When the band of the bend of OH bonded to Ga and Hf (mixed with the Hf-O stretch of O bonded to Ga and Hf; Hf-O stretch of OH bonded to Hf; one mode per cell) at the reacting site after the step Hf-O-H* + GaMe3 → Hf-O-GaMe2* + CH4 (earlier: HfCl4 binds at O-H and loses Cl as HCl, then H2O replaces the grafted group's Cl with OH, releasing HCl (three times)) on low-cristobalite SiO₂(101) (single-silanol coverage: 4.9 nm⁻²) (computational cell 1.6 nm² in area) is calculated with r2SCAN+rVV10 (remark: such values missed their lab check in r2SCAN+rVV10; the product may have lower forms), the harmonic wavenumber is 647 cm-1.
We ran PBEsol at r2SCAN's lattice on a N substitutional on O in o-hafnium oxide in Pca2₁ (charge +1, at a 3-fold site of O, C1 symmetry, local vibrational mode: the only one) (remark: its lab check passed, but had no case like this; may lie within the host's longitudinal optical band) and found that its harmonic wavenumber is 804 cm-1.
We ran rev-vdW-DF2 on the band of the antisymmetric C-H stretch of CH3 bonded to C (4 modes per cell) at the reacting site after the step Ru(dmbd)(CO)3 → Ru(dmbd)(CO)2* + CO* (dmbd = 2,3-dimethylbutadiene) on Mo(110) (clean) (computational cell 1.1 nm² in area) (remark: such values missed their lab check in r2SCAN+rVV10; the product may have lower forms) and found that its harmonic wavenumber (intensity-weighted mean) is 2977 cm-1.
When a Mn–B defect pair (Mn_Ga–B_Ga) in gallium nitride (charge 0, C1 symmetry, local vibrational mode: the 7th highest of 9, in a phonon gap) is calculated with r²SCAN (remark: its lab check passed, but had no case like this), the harmonic wavenumber is 463 cm-1 and the harmonic wavenumber (¹⁰B in place of ¹¹B at the defect's B) is 465 cm-1.
When a Ge–Be defect pair (Ge_Al–Be_Al) in aluminum nitride (charge +1, C1 symmetry, local vibrational mode: the only one, in a phonon gap) is calculated with HSE06 at r2SCAN's lattice (remark: its lab check passed, but had no case like this), the harmonic wavenumber is 597 cm-1.
When a N–Ga defect pair (N_Ge–Ga_Ge) in germanium (at the measured lattice, charge 0, C3v symmetry, local vibrational mode: the 2nd highest of 2) is calculated with PBEsol, the harmonic wavenumber (64-site cell, one k-point) is 398 cm-1.
When an Y–C defect pair (Y_Al–C_Al) in α-alumina in R-3c (charge -1, C1 symmetry, local vibrational mode: the highest of 2 found about its light atoms) is calculated with r²SCAN (remark: its lab check passed, but had no case like this; the structure may be metastable in r2SCAN), the harmonic wavenumber is 1012 cm-1, the harmonic wavenumber (¹³C in place of ¹²C at the defect's C) is 984 cm-1 and the harmonic wavenumber (¹⁸O in place of ¹⁶O at an O 1.46 Å from the defect's C) is 1006 cm-1.
When C on Si's site next to P on Si's site in 4H-SiC in P63mc (4H polytype, charge -1, C1 symmetry, local vibrational mode: the only one found about its light atoms, mainly a stretch of C-P) is calculated with HSE06 at r2SCAN's lattice (remark: further local modes may be missing; may lie within the host's longitudinal optical band), the harmonic wavenumber is 1020 cm-1.
We ran r2SCAN+rVV10 on the band of the scissor of BH2 bonded to two Ge (one mode per cell) at the reacting site after the step B2H6(g) → BH3* + BH3(g) (at two bonded surface atoms (bare Ge and bare Ge)) on otherwise H-covered Si(110) (1.3 nm² cell) (remark: the product may have lower forms) and found that its harmonic wavenumber is 1067 cm-1 and its harmonic wavenumber with D in place of H is 793 cm-1.
When a Sr–N defect pair (Sr_La–N_O) in rhombohedral perovskite lanthanum aluminate (charge +2, C1 symmetry, local vibrational mode: the 3rd highest of 3 found about its light atoms) is calculated with RPBE at r2SCAN's lattice (remark: its lab check passed, but had no case like this; may lie within the host's longitudinal optical band), the harmonic wavenumber is 762 cm-1.
When a P substitutional on Ge in hexagonal germanium dioxide (charge +1, C2 symmetry, local vibrational mode: the 3rd highest of 9) is calculated with RPBE at r2SCAN's lattice (remark: its lab check passed, but had no case like this), the harmonic wavenumber is 1016 cm-1.
We ran HSE06 at r2SCAN's lattice on N on P's site next to interstitial H in zinc-blende InP in F-43m (charge +1, C3v symmetry, local vibrational mode: the 2nd highest of 4, a bend or wag of H across its bond to N, 2-fold degenerate) and found that its harmonic wavenumber (64-site cell, one k-point) is 838 cm-1.
When the band of the C-H stretch of CH3 bonded to N (the lower in wavenumber of 2 such; one mode per cell) at the reacting site after the step SiMe3(NMe2) → SiMe3* + NMe2* on bare Al(111) (1.1 nm² cell) is calculated with PBEsol (remark: such values missed their lab check in r2SCAN+rVV10; the product may have lower forms), the harmonic wavenumber is 2846 cm-1.
We ran PBEsol on the band of the Si-N stretch of NH2 bonded to Si (mixed with the motion of the slab's own bonds; 5 modes per cell) at the reacting site before the step N-H* + Hf(NEtMe)4 → N-Hf(NEtMe)3* + HNEtMe on (0001) face of beta-Si₃N₄ carrying 6.0 NH₂ sites and 6.0 NH sites per nm² (computational cell 1.5 nm² in area) (remark: such values missed their lab check in r2SCAN+rVV10) and found that its harmonic wavenumber (intensity-weighted mean) is 824 cm-1.
When the band of the antisymmetric N-C stretch of CH3 bonded to N (mixed with the rock of CH3 bonded to N; the 2nd highest in wavenumber of 3 such; one mode per cell) at the reacting site after the step Ti(NMe2)4 → Ti(NMe2)3* + NMe2* on Ir(111) (clean) (computational cell 1.0 nm² in area) is calculated with r2SCAN+rVV10 (remark: such values missed their lab check in r2SCAN+rVV10; the product may have lower forms), the harmonic wavenumber is 1132 cm-1.
We ran r2SCAN+rVV10 on the band of the W-O stretch of O bonded to C and two W (mixed with the skeletal bend at C bonded to O, Ru and three W; one mode per cell) at the reacting site after the step Ru(dmbd)(CO)3 → Ru(dmbd)(CO)2* + CO* (dmbd = 2,3-dimethylbutadiene) on W(110) (clean) (computational cell 1.1 nm² in area) (remark: such values missed their lab check in r2SCAN+rVV10; the product may have lower forms) and found that its harmonic wavenumber is 316 cm-1 and its harmonic wavenumber with D in place of H is 316 cm-1.